ZrSiS (P4/nmm, #129), neutral point defect V<sub>S</sub>, 24-atom host supercell | DFT-LDA | mean radial shift ⟨Δr⟩ of the defect's first neighbours (negative if inward) 0.018 Å | maximum atomic displacement in the host lattice 0.049 Å
Hf3CoPd2Ge3 (Amm2), (010) surface, 5.9 Å film | r2SCAN meta-GGA | surface energy γ 2.15 J/m^2
KLiNb<sub>2</sub>Se<sub>4</sub> (11-20) surface (P-3m1, #164), 7.0 Å thin film | DFT (PBEsol) | electron affinity (EA) 3.28 eV
Co3Cu2 (Immm), (001) surface, 19.0 Å film | MEAM (force field) | surface energy γ 1.54 J/m^2
In<sub>2</sub>Al<sub>2</sub>As<sub>2</sub>SbP (Pm, #6) | DFT (PBE) | cell volume per atom 27.2 A^3/atom
GeBiGaSe4, sheet | DFT (PBE) | mean distance to the closest neighbouring atom 2.638 Å | geometric thickness (center to center of the outermost atoms) 10.53 Å | unit-cell parameter a 3.904 Å | b lattice parameter 6.983 Å | average distance d<sub>avg</sub> from Ga to the 6 nearest atoms 2.813 Å
Li<sub>2</sub>NbOsO<sub>6</sub> (R3, #146) | DFT-LDA (remark: doubtful) | DOS near E<sub>F</sub> (about ±0.4 eV) 0.513 states/eV per atom
InTe (P6<sub>3</sub>/mmc, #194), two-dimensional (2D) nanosheet, number of layers: 3 | PBE+D3(BJ) | energy of cleavage 0.30 J/m^2
Ga2AlP3 (Imm2) | DFT (PBE) | formation energy -0.50 eV per atom
Bi<sub>3</sub>SbTe<sub>6</sub>, two-dimensional (2D) nanosheet | PBE0@PBE | calculated band gap 1.84 eV
MgScGaO<sub>4</sub> (Imma, #74) | HSEsol | calculated widest gap in the density of states around E<sub>F</sub> 4.990 eV | calculated energy gap between occupied and unoccupied states 4.990 eV
Ti2CN (R-3m), O substituting for C, 1 in 7 | DFT (PBEsol) | substitution energy -3.83 eV